Compound; Symmetry; System; Method; Substitutional energy [eV]
K2CN2; C2/m; Ba substituting for K, 1 in 14; r2SCAN meta-GGA; 1.04